First-principles data

| crystal | symmetry | system | functional | result | measured |
|---|---|---|---|---|---|
| CrSi2-type niobium digermanide | - | tungsten-on-niobium substitution (W<sub>Nb</sub>), on 1 of 9 sublattice sites | r2SCAN+SOC | density of states within about 0.4 eV of the Fermi energy 0.330 states/eV per atom | - |
| Hf<sub>2</sub>Zr<sub>2</sub>Pt<sub>3</sub>Au | I4mm | - | DFT (PBEsol) | density of states within about 0.4 eV of the Fermi energy 0.835 states/eV per atom; isotropic shear modulus μ (Hill approximation) 61.90 GPa; isotropic Young's modulus in the Voigt–Reuss–Hill (VRH) scheme 163.5 GPa; largest normal-mode wavenumber at the simulation cell's Brillouin-zone center 201.0 cm⁻¹; mixing energy relative to HfZrAu<sub>2</sub> and HfZrPt<sub>2</sub> in the P4mm structure 7.940 meV/atom; Poisson's ratio (Hill) 0.320 | - |
| Ca<sub>2</sub>HfZr<sub>3</sub>Ir<sub>4</sub> | C222 | - | DFT (PBEsol) | density of states within about 0.4 eV of the Fermi energy 0.637 states/eV per atom; mixing energy relative to CaHf<sub>2</sub>Ir<sub>2</sub> and CaZr<sub>2</sub>Ir<sub>2</sub> in the I4/mmm structure 0.669 meV/atom | - |
| La<sub>2</sub>Pd<sub>3</sub>ZnSn<sub>4</sub> | C222 | platinum-on-palladium substitution (Pt<sub>Pd</sub>) (5-fold site), on 1 of 9 sublattice sites | r2SCAN meta-GGA | density of states within about 0.4 eV of the Fermi energy 0.407 states/eV per atom | - |
| IrCo<sub>7</sub> | Fm-3m | - | HSE03 | density of states within about 0.4 eV of the Fermi energy 0.279 states/eV per atom; degree of spin polarisation around E<sub>F</sub> -42.80 %; largest local magnetic moment (spin contribution) 2.084 μ_B | - |
| Y<sub>5</sub>Si<sub>3</sub> | P6<sub>3</sub>/mcm | - | BEEF-vdW | density of states within about 0.4 eV of the Fermi energy 0.661 states/eV per atom | - |
| In<sub>8</sub>As<sub>3</sub>Sb<sub>5</sub> | P-1 | - | DFT (PBEsol) | density of states within about 0.4 eV of the Fermi energy 0.542 states/eV per atom; isotropic shear modulus μ (Hill approximation) 16.50 GPa; isotropic Young's modulus in the Voigt–Reuss–Hill (VRH) scheme 45.32 GPa; Poisson's ratio (Hill) 0.373 | - |
| Sr<sub>2</sub>LaCu<sub>9</sub> | C2/m | - | HSE06 hybrid DFT | density of states within about 0.4 eV of the Fermi energy 0.415 states/eV per atom | - |
| V<sub>2</sub>RhC | P6<sub>3</sub>/mmc | - | r2SCAN+SOC | density of states within about 0.4 eV of the Fermi energy 0.724 states/eV per atom | - |
| MnVCo<sub>4</sub>Sn<sub>6</sub> | Immm | - | r2SCAN meta-GGA | density of states within about 0.4 eV of the Fermi energy 0.601 states/eV per atom; degree of spin polarisation around E<sub>F</sub> -22.16 %; largest local magnetic moment (spin contribution) 3.506 μ_B; mixing energy relative to MnCo<sub>2</sub>Sn<sub>3</sub> and VCo<sub>2</sub>Sn<sub>3</sub> in the Cmmm structure -4.509 meV/atom | - |
| TiSnTaSe<sub>6</sub> | P3m1 | - | r2SCAN meta-GGA | density of states within about 0.4 eV of the Fermi energy 0.303 states/eV per atom | - |
| Mo<sub>3</sub>RuC<sub>2</sub>N<sub>2</sub> | P-3m1 | tungsten-on-molybdenum substitution (W<sub>Mo</sub>) (next to 3 C and 3 N), on 1 of 12 sublattice sites | r2SCAN+SOC | density of states within about 0.4 eV of the Fermi energy 0.531 states/eV per atom | - |
| TaRhNi<sub>4</sub> | F-43m | - | r2SCAN meta-GGA | density of states within about 0.4 eV of the Fermi energy 1.043 states/eV per atom; isotropic shear modulus μ (Hill approximation) 123.7 GPa; isotropic Young's modulus in the Voigt–Reuss–Hill (VRH) scheme 320.3 GPa; second-order elastic constant C<sub>11</sub> 420.4 GPa; second-order elastic constant C<sub>12</sub> 179.2 GPa; second-order elastic constant C<sub>44</sub> 125.9 GPa | - |
| Ti3Ta2NbRu6 | P4mm | neutral Ti vacancy (site 1 of 3), 24-atom cell | HSE06 hybrid DFT | density of states within about 0.4 eV of the Fermi energy 0.334 states/eV per atom | - |
| Hf<sub>2</sub>AlN MAX phase | P6<sub>3</sub>/mmc | - | AM05 | density of states within about 0.4 eV of the Fermi energy 0.341 states/eV per atom | - |
| Cs<sub>2</sub>HgF<sub>5</sub> | P4/mmm | indium-on-mercury substitution (In<sub>Hg</sub>), on 1 of 4 sublattice sites | DFT (PBEsol) | density of states within about 0.4 eV of the Fermi energy 0.313 states/eV per atom | - |
| CrZrTaC<sub>3</sub> | Imm2 | boron-on-carbon substitution (B<sub>C</sub>) (site 1 of 3), on 1 of 15 sublattice sites | r2SCAN meta-GGA | density of states within about 0.4 eV of the Fermi energy 0.278 states/eV per atom; degree of spin polarisation around E<sub>F</sub> 40.17 %; total spin magnetic moment of the cell 11.98 μ_B; largest local magnetic moment (spin contribution) 2.389 μ_B | - |
| dizirconium silicide (Zr<sub>2</sub>Si) | I4/mcm | - | r2SCAN+SOC | density of states within about 0.4 eV of the Fermi energy 0.515 states/eV per atom | - |
| ZrCu<sub>4</sub>Al<sub>8</sub> | Immm | neutral aluminum vacancy (V<sub>Al</sub>) (12-fold site), 26 atoms per supercell | DFT (PBEsol) | density of states within about 0.4 eV of the Fermi energy 0.289 states/eV per atom | - |
| Zr<sub>2</sub>MoRh | P4/mmm | - | vdW-DF3-opt2 | density of states within about 0.4 eV of the Fermi energy 0.838 states/eV per atom | - |
| Zr5Si2As | Fmmm | neutral Si interstitial, 32-atom cell | DFT-LDA | density of states within about 0.4 eV of the Fermi energy 0.712 states/eV per atom | - |
| Au3AgSn3 | R-3 | Zn substituting for Ag, 1 in 4 | HSE06 hybrid DFT | density of states within about 0.4 eV of the Fermi energy 0.320 states/eV per atom | - |
| Heusler MnCo<sub>2</sub>Si | Fm-3m | - | DFT-LDA | density of states within about 0.4 eV of the Fermi energy 0.507 states/eV per atom; degree of spin polarisation around E<sub>F</sub> 22.40 %; largest local magnetic moment (spin contribution) 2.803 μ_B | ordered moment = 3.6 μB (L21, for Mn) |
| Cr<sub>5</sub>Pt<sub>3</sub> | Cmmm | gold-on-platinum substitution (Au<sub>Pt</sub>) (next to 8 Cr and 4 Pt), on 1 of 12 sublattice sites | BEEF-vdW | density of states within about 0.4 eV of the Fermi energy 1.362 states/eV per atom; degree of spin polarisation around E<sub>F</sub> 3.09 %; total spin magnetic moment of the cell 2.395 μ_B; largest local magnetic moment (spin contribution) 0.161 μ_B | - |